Calculated properties

| crystal | symmetry | method | result |
|---|---|---|---|
| TiZrPb2O6 | Cc, monoclinic | DFT (r2SCAN) | electrons per atom (filled shells, Ti 3d) 2.0; band centre from the valence band top (filled shells, Ti 3d) -3.19 eV; electrons per atom (filled shells, O 2p) 4.9; band centre from the valence band top (filled shells, O 2p) -2.38 eV |
| ZnIrMg4 | I4/mcm, tetragonal | DFT (r2SCAN) | interband ε2 (0.5 eV) 29; interband ε2 (0.75 eV) 34; interband ε2 (1 eV) 29; interband ε2 (1.25 eV) 24; interband ε2 (1.5 eV) 18; interband ε2 (2 eV) 13 |